1. amorphous InGaZnO4 of low density (5.24 g/cm³), Zn atom (bonded to 4 O; to 3 O without the defect; 3.98 Å from the defect) at interstitial H (charge -1; as a hydroxyl; nearest metals Zn at 2.4 Å, Zn at 2.5 Å, Zn at 2.6 Å, In at 3.1 Å and Ga at 3.3 Å): r²SCAN (remark: such values missed their lab check; a learned potential made the glass; metals trap two of the electrons, and in HSE06 such forms are almost never as stable as charge +1; includes a lasting rearrangement of the glass) ⁶⁷Zn quadrupole coupling constant (C_Q) -30.4 MHz, EFG asymmetry parameter η 0.47